{"formula": "Ti(SO₄)₂ (titanium(IV) sulfate)", "sg": "R3", "xc": "r²SCAN shifted to the HSE06 gap", "lowest photon energy with direct absorption coefficient α_dir ≥ 1 μm⁻¹ [eV]": 3.99, "calculated blueshift of the absorption onset from the bandgap [eV]": 0.02, "lowest photon energy with direct absorption coefficient α_dir ≥ 10 μm⁻¹ [eV]": 4.05, "direct absorption coefficient at 589 nm [per μm]": 0.00, "photovoltaic efficiency limit of a 0.5 μm film from direct optical transitions [%]": 0.0}
{"formula": "Lu2Co2O7", "sg": "I41/a", "xc": "r²SCAN+U", "2p-projected electron count per O site in the occupied bands": 4.9, "DOS-weighted average of E − E_VBM over occupied O 2p states [eV]": -2.73}
{"formula": "radium lanthanum chloride (RaLaCl₄)", "sg": "C2/c", "xc": "r²SCAN+rVV10", "optical absorption per unit volume of a small spherical particle in water between 400 and 700 nm [μm²/μm³]": 12, "optical absorption per unit volume of a small spherical particle in water between 700 and 1350 nm [μm²/μm³]": 6.9}
{"formula": "intermetallic ScMg₂Ag₆", "sg": "C2/c", "xc": "r2SCAN", "free-carrier plasma frequency [eV]": 3.79, "√⟨v_F²⟩ [×10⁵ m/s]": 4.94, "ρ0 × λ [×10⁻¹⁶ Ω m²]": 18.4, "lowest free-carrier plasma energy [eV]": 3.63, "maximum Drude plasma frequency [eV]": 4.01, "ρλ product along the best axis [×10⁻¹⁶ Ω m²]": 16.9}